[r2SCAN+rVV10] SiO₂(101) (α-cristobalite, single SiOH: 4.9 nm⁻²), Sb atom (in HIOSb; bonded to O and I, and to O of the surface) of the adsorbed product of the step O-SbI2* + H2O → O-SbI(OH)* + HI (earlier: SbI3 binds at O-H and loses I as HI), coverage 0.61 per nm² (remark: the product may have lower forms): internuclear distance of the antimony-oxygen bond = 1.95 Å, internuclear distance of the antimony-iodine bond = 2.78 Å, adsorbate–surface Sb–O bond length = 1.94 Å, vertical position with respect to the top non-H surface atom prior to adsorption = 1.5 Å